{"formula": "CrFe2", "sg": "I4/mmm", "xc": "r²SCAN", "Cr 3d PDOS per atom integrated over occupied states": 5.2, "E_F-referenced center of mass of the occupied Cr 3d partial DOS [eV]": -2.43, "Fe 3d PDOS per atom integrated over occupied states": 6.7, "E_F-referenced center of mass of the occupied Fe 3d partial DOS [eV]": -3.05}
{"formula": "C6H5OF", "sg": "No. 4", "xc": "r2SCAN+rVV10", "C 2p PDOS per atom integrated over occupied states": 2.7, "occupied C 2p band centre relative to the VBM [eV]": -4.70, "H 1s PDOS per atom integrated over occupied states": 0.6, "occupied H 1s band centre relative to the VBM [eV]": -6.01, "O 2p PDOS per atom integrated over occupied states": 4.7, "occupied O 2p band centre relative to the VBM [eV]": -5.13}
{"formula": "(NH4)2TiF5", "sg": "No. 62", "xc": "r2SCAN+U+rVV10", "N 2p PDOS per atom integrated over occupied states": 4.2, "occupied N 2p band centre relative to the VBM [eV]": -9.87, "H 1s PDOS per atom integrated over occupied states": 0.4, "occupied H 1s band centre relative to the VBM [eV]": -9.90, "Ti 3d PDOS per atom integrated over occupied states": 2.0, "occupied Ti 3d band centre relative to the VBM [eV]": -3.62}
{"formula": "Sr5Ca3Mn7FeO24", "sg": "No. 8", "xc": "r2SCAN+U", "Mn 3d PDOS per atom integrated over occupied states": 4.8, "E_F-referenced center of mass of the occupied Mn 3d partial DOS [eV]": -4.22, "Fe 3d PDOS per atom integrated over occupied states": 5.6, "E_F-referenced center of mass of the occupied Fe 3d partial DOS [eV]": -5.75, "O 2p PDOS per atom integrated over occupied states": 5.1, "E_F-referenced center of mass of the occupied O 2p partial DOS [eV]": -2.49}
{"formula": "SrCa3Zn4", "sg": "No. 123", "xc": "r²SCAN", "Zn 3d PDOS per atom integrated over occupied states": 10, "E_F-referenced center of mass of the occupied Zn 3d partial DOS [eV]": -7.17}
{"formula": "Ca8Cu2Ga", "sg": "No. 8", "xc": "r²SCAN", "Cu 3d PDOS per atom integrated over occupied states": 9.9, "E_F-referenced center of mass of the occupied Cu 3d partial DOS [eV]": -2.97, "Ga 4s PDOS per atom integrated over occupied states": 1.7, "E_F-referenced center of mass of the occupied Ga 4s partial DOS [eV]": -5.63, "Ga 4p PDOS per atom integrated over occupied states": 3.7, "E_F-referenced center of mass of the occupied Ga 4p partial DOS [eV]": -1.13}
{"formula": "Mg2VBr6", "sg": "C2/m", "xc": "r2SCAN+U+rVV10", "V 3d PDOS per atom integrated over occupied states": 3.7, "occupied V 3d band centre relative to the VBM [eV]": -0.70, "Br 4p PDOS per atom integrated over occupied states": 5.6, "occupied Br 4p band centre relative to the VBM [eV]": -2.97}
{"formula": "Y2MnPdO6", "sg": "No. 14", "xc": "r2SCAN+U", "O 2p PDOS per atom integrated over occupied states": 5.0, "occupied O 2p band centre relative to the VBM [eV]": -3.88}
{"formula": "NH4ZnBr3", "sg": "No. 1", "xc": "r2SCAN+rVV10", "Br 4p PDOS per atom integrated over occupied states": 5.6, "occupied Br 4p band centre relative to the VBM [eV]": -1.39}
{"formula": "HfZrNbAu", "sg": "No. 99", "xc": "r²SCAN", "Hf 5d PDOS per atom integrated over occupied states": 3.0, "E_F-referenced center of mass of the occupied Hf 5d partial DOS [eV]": -1.87, "Zr 4d PDOS per atom integrated over occupied states": 3.1, "E_F-referenced center of mass of the occupied Zr 4d partial DOS [eV]": -1.69, "Nb 4d PDOS per atom integrated over occupied states": 4.4, "E_F-referenced center of mass of the occupied Nb 4d partial DOS [eV]": -1.35}
{"formula": "C14H16NiO2P2Se4", "sg": "P-1", "xc": "r2SCAN+rVV10", "Ni 3d PDOS per atom integrated over occupied states": 8.8, "occupied Ni 3d band centre relative to the VBM [eV]": -0.96, "H 1s PDOS per atom integrated over occupied states": 0.7, "occupied H 1s band centre relative to the VBM [eV]": -6.55, "C 2p PDOS per atom integrated over occupied states": 2.9, "occupied C 2p band centre relative to the VBM [eV]": -5.83}
{"formula": "Ce6Ni6P17", "sg": "No. 217", "xc": "r²SCAN", "Ce 5d PDOS per atom integrated over occupied states": 2.1, "E_F-referenced center of mass of the occupied Ce 5d partial DOS [eV]": -3.29, "Ce 4f PDOS per atom integrated over occupied states": 1.2, "E_F-referenced center of mass of the occupied Ce 4f partial DOS [eV]": -0.31, "Ni 3d PDOS per atom integrated over occupied states": 8.8, "E_F-referenced center of mass of the occupied Ni 3d partial DOS [eV]": -2.47}
{"formula": "Nb12GaSn3", "sg": "No. 47", "xc": "r²SCAN", "Sn 5s PDOS per atom integrated over occupied states": 1.2, "E_F-referenced center of mass of the occupied Sn 5s partial DOS [eV]": -8.36, "Sn 5p PDOS per atom integrated over occupied states": 2.8, "E_F-referenced center of mass of the occupied Sn 5p partial DOS [eV]": -3.21}
{"formula": "C26H16N2S2", "sg": "P-1", "xc": "r2SCAN+rVV10", "S 3p PDOS per atom integrated over occupied states": 3.8, "occupied S 3p band centre relative to the VBM [eV]": -4.03}
{"formula": "BaZnBe2O4", "sg": "No. 190", "xc": "r²SCAN", "Ba 5p PDOS per atom integrated over occupied states": 5.8, "occupied Ba 5p band centre relative to the VBM [eV]": -10.52, "Zn 3d PDOS per atom integrated over occupied states": 9.9, "occupied Zn 3d band centre relative to the VBM [eV]": -5.28, "O 2p PDOS per atom integrated over occupied states": 5.2, "occupied O 2p band centre relative to the VBM [eV]": -2.30}
{"formula": "MgFe4(PO4)4", "sg": "No. 2", "xc": "r2SCAN+U", "Fe 3d PDOS per atom integrated over occupied states": 5.9, "occupied Fe 3d band centre relative to the VBM [eV]": -5.08, "P 3p PDOS per atom integrated over occupied states": 1.0, "occupied P 3p band centre relative to the VBM [eV]": -6.66, "O 2p PDOS per atom integrated over occupied states": 5.1, "occupied O 2p band centre relative to the VBM [eV]": -4.48}